First-principles data

TiP-type HfAs by r²SCAN -> DOS(EF) (with SOC) 0.27 per eV per atom